Computed values

The reaction Si-O + H2 → Si-H + H-O of one molecule with one Si-O bond in SiO2 in non-crystalline form (transition state for one 1.65 Å Si–O bond chosen for a low TS energy, attacked Si bonded to 4 O, leaving O bonded to 2 Si with a bond angle of 157°) was studied in r2SCAN+rVV10 (remark: a learned potential made the glass), where its Bader charge of the attacked Si equals 3.21 e, its Bader charge of the leaving O equals -1.52 e, its Bader charge of the molecule's attacking H equals -0.48 e and its Bader charge of the transferred H equals 0.42 e. Si on Al's site in wurtzite AlN [P63mc] (charge 0, spin 1/2, about Cs symmetry, nucleus: N with 1 Si at 1.80 Å and 3 Al at 1.90 to 1.94 Å, 1.8 Å from the atom with the most spin, mean of 2 alike) was studied in DFT-HSE06 (remark: this charge is never the stable one), where its net p spin on the atom (in its PAW sphere) equals 0.028 electrons.